DFT results

r2SCAN+rVV10 gives RbErS2 (space group No. 166) a mean Bader atomic volume of rubidium of 26.8 Å³, a mean Bader atomic volume of erbium of 14.9 Å³ and a mean Bader atomic volume of sulfur of 31.8 Å³.

DFT (r2SCAN) gives Zr3AlB4 (space group No. 47) a mean Bader atomic volume of zirconium of 13.1 Å³, a mean Bader atomic volume of aluminum of 15.9 Å³ and a mean Bader atomic volume of boron of 10.9 Å³.

DFT (r2SCAN) gives LiPaTa2O8 (space group C2/m) a mean Bader atomic volume of lithium of 3.3 Å³, a mean Bader atomic volume of protactinium of 15.5 Å³, a mean Bader atomic volume of tantalum of 9.2 Å³ and a mean Bader atomic volume of oxygen of 14.4 Å³.

DFT (r2SCAN) gives La2Zn4AlSi3 (space group No. 115) a mean Bader atomic volume of lanthanum of 22.2 Å³, a mean Bader atomic volume of zinc of 16.6 Å³, a mean Bader atomic volume of aluminum of 13.7 Å³ and a mean Bader atomic volume of silicon of 21.4 Å³.

r2SCAN+rVV10 predicts that Y5SnBi4 (space group No. 87) has a mean Bader atomic volume of yttrium of 17.5 Å³, a mean Bader atomic volume of tin of 43.7 Å³ and a mean Bader atomic volume of bismuth of 44.3 Å³.

DFT (r2SCAN) predicts that MgNi7Sb2 (space group No. 139) has a mean Bader atomic volume of magnesium of 4.8 Å³, a mean Bader atomic volume of nickel of 13.6 Å³ and a mean Bader atomic volume of antimony of 20.0 Å³.

DFT (r2SCAN) predicts that RbSeO3F (space group No. 62) has a mean Bader atomic volume of rubidium of 26.3 Å³, a mean Bader atomic volume of selenium of 8.7 Å³, a mean Bader atomic volume of oxygen of 18.4 Å³ and a mean Bader atomic volume of fluorine of 16.2 Å³.

DFT (r2SCAN) predicts that ScIn7 (space group No. 225) has a mean Bader atomic volume of scandium of 14.3 Å³ and a mean Bader atomic volume of indium of 26.1 Å³.

r2SCAN+U predicts that CsPu2Cl7 (space group No. 65) has a mean Bader atomic volume of cesium of 41.1 Å³, a mean Bader atomic volume of plutonium of 19.9 Å³ and a mean Bader atomic volume of chlorine of 33.2 Å³.

DFT (r2SCAN) gives CaIr2GeSi (space group No. 107) a mean Bader atomic volume of calcium of 12.8 Å³, a mean Bader atomic volume of iridium of 22.2 Å³, a mean Bader atomic volume of germanium of 17.0 Å³ and a mean Bader atomic volume of silicon of 12.0 Å³.

r2SCAN+rVV10 gives RbCdSb (space group No. 194) a mean Bader atomic volume of rubidium of 30.3 Å³, a mean Bader atomic volume of cadmium of 30.3 Å³ and a mean Bader atomic volume of antimony of 48.4 Å³.

r2SCAN+rVV10 predicts that Pb6PoSe5 (space group No. 12) has a mean Bader atomic volume of lead of 26.3 Å³, a mean Bader atomic volume of polonium of 40.6 Å³ and a mean Bader atomic volume of selenium of 32.7 Å³.

DFT (r2SCAN) predicts that Ti2V2C3 (space group No. 12) has a mean Bader atomic volume of titanium of 9.0 Å³, a mean Bader atomic volume of vanadium of 10.6 Å³ and a mean Bader atomic volume of carbon of 12.1 Å³.

DFT (r2SCAN) gives NiPtCu2 (space group No. 12) a mean Bader atomic volume of nickel of 10.7 Å³, a mean Bader atomic volume of platinum of 16.7 Å³ and a mean Bader atomic volume of copper of 10.8 Å³.

r2SCAN+rVV10 predicts that BaGa2As2 (space group No. 14) has a mean Bader atomic volume of barium of 27.7 Å³, a mean Bader atomic volume of gallium of 18.1 Å³ and a mean Bader atomic volume of arsenic of 31.7 Å³.

DFT (r2SCAN) gives Ti3RhGa2 (space group No. 123) a mean Bader atomic volume of titanium of 11.2 Å³, a mean Bader atomic volume of rhodium of 19.4 Å³ and a mean Bader atomic volume of gallium of 19.6 Å³.

DFT (r2SCAN) predicts that V2InC (space group No. 194) has a mean Bader atomic volume of vanadium of 10.0 Å³, a mean Bader atomic volume of indium of 21.7 Å³ and a mean Bader atomic volume of carbon of 11.2 Å³.

r2SCAN+rVV10 gives Fr2FeS2 (space group No. 72) a mean Bader atomic volume of francium of 41.5 Å³, a mean Bader atomic volume of iron of 12.6 Å³ and a mean Bader atomic volume of sulfur of 33.3 Å³.

DFT (r2SCAN) predicts that LiTl2AgF8 (space group No. 2) has a mean Bader atomic volume of lithium of 3.6 Å³, a mean Bader atomic volume of thallium of 14.8 Å³, a mean Bader atomic volume of silver of 18.5 Å³ and a mean Bader atomic volume of fluorine of 14.1 Å³.

DFT (r2SCAN) predicts that ScHfZr2P4 (space group No. 10) has a mean Bader atomic volume of scandium of 10.4 Å³, a mean Bader atomic volume of hafnium of 13.3 Å³, a mean Bader atomic volume of zirconium of 13.6 Å³ and a mean Bader atomic volume of phosphorus of 24.0 Å³.

DFT (r2SCAN) predicts that Ni3Pt4B2 (space group No. 12) has a mean Bader atomic volume of nickel of 9.4 Å³, a mean Bader atomic volume of platinum of 16.5 Å³ and a mean Bader atomic volume of boron of 6.2 Å³.

DFT (r2SCAN) gives Ca8Ir2Pd (space group No. 8) a mean Bader atomic volume of calcium of 18.7 Å³, a mean Bader atomic volume of iridium of 58.5 Å³ and a mean Bader atomic volume of palladium of 53.1 Å³.

DFT (r2SCAN) gives La3Cu3Zn (space group No. 63) a mean Bader atomic volume of lanthanum of 25.4 Å³, a mean Bader atomic volume of copper of 20.2 Å³ and a mean Bader atomic volume of zinc of 21.5 Å³.

DFT (r2SCAN) gives Sr2NF (space group Fd-3m) a mean Bader atomic volume of strontium of 18.6 Å³, a mean Bader atomic volume of nitrogen of 21.0 Å³ and a mean Bader atomic volume of fluorine of 17.2 Å³.

DFT (r2SCAN) predicts that BaGa4Sn12 (space group Im-3) has a mean Bader atomic volume of barium of 29.3 Å³, a mean Bader atomic volume of gallium of 20.9 Å³ and a mean Bader atomic volume of tin of 29.8 Å³.

DFT (r2SCAN) predicts that V2Mo3Cr (space group No. 65) has a mean Bader atomic volume of vanadium of 10.6 Å³, a mean Bader atomic volume of molybdenum of 17.1 Å³ and a mean Bader atomic volume of chromium of 11.7 Å³.

r2SCAN+U predicts that LaMo(PO4)2 (space group No. 164) has a mean Bader atomic volume of lanthanum of 18.3 Å³, a mean Bader atomic volume of molybdenum of 13.7 Å³, a mean Bader atomic volume of phosphorus of 2.7 Å³ and a mean Bader atomic volume of oxygen of 15.2 Å³.

DFT (r2SCAN) predicts that Ti3AsN2 (space group No. 194) has a mean Bader atomic volume of titanium of 8.6 Å³, a mean Bader atomic volume of arsenic of 20.5 Å³ and a mean Bader atomic volume of nitrogen of 11.8 Å³.

DFT (r2SCAN) gives NbCuGeSi (space group P4/nmm) a mean Bader atomic volume of niobium of 14.2 Å³, a mean Bader atomic volume of copper of 12.1 Å³, a mean Bader atomic volume of germanium of 16.5 Å³ and a mean Bader atomic volume of silicon of 15.5 Å³.

r2SCAN+rVV10 gives Ba2AgSb2 (space group No. 12) a mean Bader atomic volume of barium of 29.8 Å³, a mean Bader atomic volume of silver of 27.1 Å³ and a mean Bader atomic volume of antimony of 43.2 Å³.

r2SCAN+rVV10 predicts that CsPuVS4 (space group No. 11) has a mean Bader atomic volume of cesium of 37.9 Å³, a mean Bader atomic volume of plutonium of 20.3 Å³, a mean Bader atomic volume of vanadium of 9.9 Å³ and a mean Bader atomic volume of sulfur of 30.3 Å³.

DFT (r2SCAN) predicts that YRhAgIn (space group F-43m) has a mean Bader atomic volume of yttrium of 14.4 Å³, a mean Bader atomic volume of rhodium of 23.4 Å³, a mean Bader atomic volume of silver of 20.6 Å³ and a mean Bader atomic volume of indium of 19.8 Å³.